Simulation summary

Compound, Symmetry, experimental value, Functional, Compression modulus [GPa]
K2Co3(P2O7)2·2H2O, P2_1/c, -, r2SCAN+U, 62
Ni4Pd5Au3, P4/mmm, -, r2SCAN, 182
LiCu2O2, Pnma, -, r2SCAN+U, 103
Li2TcCl6, P-31m, -, r2SCAN, 31
Fe(OH)3·H2O, R3, -, r2SCAN+U+rVV10, 49
Mg2OF2, R-3m, -, r2SCAN+rVV10, 59
Ti2MnNiGe2, Pmn2_1, -, r2SCAN+rVV10, 149
FeCoSi, C2/m, -, r2SCAN, 222
WTeO6, Imma, -, r2SCAN, 134
RbMn2AsTe, I4mm, -, r2SCAN+rVV10, 28
LuVSi, P-62m, -, r2SCAN, 99
Ni2P2O7, Cc, -, r2SCAN+U, 126
ScVN2, R-3m, -, r2SCAN, 240
Al2ZrO5, Pmmn, -, r2SCAN, 164
TiMo6Co, R-3m, -, r2SCAN, 240
Sr2TiVN4, P4/nmm, -, r2SCAN, 130
Ge2ON2, Cc, -, r2SCAN, 91
Sm2CuO4, Cmce, -, r2SCAN+U, 124
Li2CdGe, Fm-3m, -, r2SCAN, 45
Pt2MnIn, I4/mmm, -, r2SCAN, 172
Cu6WO6F6, R-3, -, r2SCAN, 78
bridgmanite (MgSiO3), -, "bulk modulus = 247 GPa (perovskite, single crystal, K' assumed 4, DAC single-crystal XRD)", r2SCAN, 257
C14 W2Ni3Si, -, -, r2SCAN, 288
V2P, Pnnm, -, r2SCAN, 155